[WC] MnRhAs (P-62m, #189), Cu atom occupying a Rh lattice site, 16.7% Cu: average DOS within approximately ±0.4 eV of the Fermi level = 0.559 states/eV per atom, spin polarisation near the Fermi level = -33.07 %, net μ_spin per cell = 18.64 Bohr magnetons, highest spin magnetic moment among all atomic sites = 3.284 Bohr magnetons